DFT results

TaNiAgAl (F-43m, cubic) was studied in HSE06, where its near-Fermi-level density of states (DOS, window half-width ≈ 0.2 eV) equals 0.421 states/eV per atom, its mean Fermi speed equals 4.350 10⁵ m/s, its Hill-averaged shear modulus GH equals 43.01 GPa, its E_VRH equals 118.5 GPa, its elastic stiffness constant C11 equals 180.8 GPa and its elastic stiffness constant C12 equals 150.9 GPa.
CdGaSiN3 (Cc) was studied in MACE-MPA-0 (machine-learned potential), where its B0 equals 162 GPa.